Computed values

Calculations on a free-standing HfO2 slab (parent phase: monoclinic P21/c, orientation: (101), cation layers: 12) (clean slab) with r2SCAN on r2SCAN+rVV10 geometries (remark: not checked against measurements) yield a surface energy (mean of both faces) of 1.87 J/m², an energy relative to the bulk monoclinic (P21/c) phase of 397.8 meV per cation and a magnitude of the difference between its faces' vacuum levels of 0.01 eV.
Calculations on a free-standing ZrO2 slab (parent phase: monoclinic P21/c, orientation: (011), cation layers: 12) (clean slab) with one-shot HSE06 on r2SCAN+rVV10 orbitals and geometries (remark: not checked against measurements) yield a surface energy (mean of both faces) of 1.49 J/m² and an energy relative to the bulk monoclinic (P21/c) phase of 293.2 meV per cation.
Calculations on a free-standing Hf0.5Zr0.5O2 slab (parent phase: polar orthorhombic Pca21, orientation: (111), cation layers: 5) (polar axis c, Hf and Zr in alternate planes, in-plane lattice relaxed, with areas as cut, with 1 × (OH⁻ added on the positive face and H⁺ added on the negative face) per 45 Å² cell) with one-shot HSE06 on r2SCAN+rVV10 orbitals and geometries (remark: not checked against measurements) yield a surface energy (mean of both faces, relative to the crystal and free H2O at 0 K) of 0.88 J/m², an energy relative to the bulk monoclinic (P21/c) phase and free H2O at 0 K of 315.4 meV per cation, an energy of the crystal that it was cut from relative to the bulk monoclinic (P21/c) phase of 66.1 meV per cation and an energy change from the bare film (per pair of charges put on the faces, taking up H2O, negative if favorable) of -2.134 eV.